DFT results

We ran DFT (r2SCAN) on As on Ge's site next to B on Ge's site in diamond-cubic Ge (Fd-3m) (at the measured lattice, charge 0) (remark: such values missed their lab check; one k-point can split like atoms by about 0.3 eV) and found that its initial-state Ge 2p core-level binding-energy shift relative to the perfect crystal, averaged over 3 atoms 2.7 Å from the defect center is -0.03 eV, its initial-state Ge 2p core-level binding-energy shift relative to the perfect crystal, averaged over 3 atoms 3.1 Å from the defect center is 0.38 eV, its initial-state Ge 2p core-level binding-energy shift relative to the perfect crystal, averaged over 5 atoms 4.1 Å from the defect center is -0.04 eV, its initial-state Ge 2p core-level binding-energy shift relative to the perfect crystal, averaged over 3 atoms 4.8 Å from the defect center is -0.04 eV, its initial-state Ge 2p core-level binding-energy shift relative to the perfect crystal, averaged over 3 atoms 5.1 Å from the defect center is 0.11 eV and its initial-state Ge 2p core-level binding-energy shift relative to the perfect crystal, averaged over 2 atoms 5.6 Å from the defect center is -0.09 eV. We ran DFT (r2SCAN) on the complex formed by a H interstitial defect and a P dopant on a Ge site (H_i–P_Ge) in zinc-blende SiGe (0 charge state in the ordered alloy) (remark: such values missed their lab check; one k-point can split like atoms by about 0.3 eV) and found that its initial-state Ge 2p core-level binding-energy shift relative to the perfect crystal, averaged over 3 atoms 2.5 Å from the defect center is -0.17 eV, its initial-state Ge 2p core-level binding energy shift relative to the pristine crystal for an atom 4.5 Å from the defect center is 0.09 eV, its initial-state Ge 2p core-level binding-energy shift relative to the perfect crystal, averaged over 3 atoms 4.7 Å from the defect center is -0.04 eV and its initial-state Ge 2p core-level binding energy shift relative to the pristine crystal for an atom 6.1 Å from the defect center is -0.13 eV.